Compound, System, Theory, Remark, Total intrinsic atomic orbital charge on the outer waters [e]
aqueous [RuF2(OH)4]²⁻, "octahedral, triplet", ωB97M-V/SMD//B3LYP-D4 with 12 explicit outer waters, -, -0.60
aqueous [Fe(C2H3N)(H2O)5]³⁺, "octahedral, sextet, ligand bound by 1 N; ligand, in any protonation state: acetonitrile", ωB97M-V/SMD//B3LYP-D4 with 12 explicit outer waters, a structure keeps a stray imaginary mode, 0.92
[RuBr(H2O)5]²⁺(aq), "six-coordinate octahedral, total spin 1/2", ωB97M-V/SMD//B3LYP-D4 with 12 explicit outer waters, -, 0.81
aqueous [Zr(H2PO4)(OH)(H2O)6]²⁺, "dodecahedral, singlet, ligand bound by 1 phosphoryl O, protonated at phosphoryl O ×2; ligand, in any protonation state: phosphate", ωB97M-V/SMD//B3LYP-D4 with 12 explicit outer waters, -, 0.74
aqueous [Ce(H3SiO4)(H2O)7]²⁺, "dodecahedral, doublet, ligand bound by 1 O, protonated at O ×3; ligand, in any protonation state: silicate", ωB97M-V/SMD//B3LYP-D4 with 12 explicit outer waters, -, 0.43
[VO2(O2)(OH)]2− in water, "roughly trigonal bipyramidal, singlet, ligand bound by 2 O; ligand, in any protonation state: peroxide", ωB97M-V/SMD//B3LYP-D4 with 12 explicit outer waters, -, -0.51
uncharged aqueous species [Bi(OH)3(H2O)], "SS-4 geometry, singlet spin state", ωB97M-V/SMD//B3LYP-D4 with 12 explicit outer waters, -, -0.19
[Cu(C2H6O7P2)(H2O)2]⁻(aq), "seesaw, singlet, ligand bound by 2 phosphoryl O, protonated at alcohol O and phosphoryl O ×2; ligand, in any protonation state: 1-hydroxyethane-1,1-diphosphonate", ωB97M-V/SMD//B3LYP-D4 with 12 explicit outer waters, -, -0.17
[PtCl5(OH)]2− in water, "six-coordinate octahedral, total spin 0", ωB97M-V/SMD//B3LYP-D4 with 12 explicit outer waters, -, -0.38
uncharged aqueous species [SnF2(H2O)], "trigonal pyramidal, spin multiplicity 1", ωB97M-V/SMD//B3LYP-D4 with 12 explicit outer waters, -, 0.04
uncharged aqueous species [Zr(C3H2O4)2(H2O)4], "square antiprismatic, singlet, ligand bound by 4 carboxyl O; ligand, in any protonation state: malonate", ωB97M-V/SMD//B3LYP-D4 with 12 explicit outer waters, -, 0.21
uncharged aqueous species [Sn(C6H4O2)(H2O)2], "seesaw, singlet, ligand bound by 2 phenolic O; ligand, in any protonation state: catecholate", ωB97M-V/SMD//B3LYP-D4 with 12 explicit outer waters, -, -0.04